Simulation summary

Ca on Hf's site next to Ta on Hf's site in monoclinic HfO2 (P21/c) (charge -1, atom: Ca with 7 O at 2.20 to 2.40 Å, part of the defect) was studied in r2SCAN, where its Bader charge of Ca (ground state) equals 1.57 e.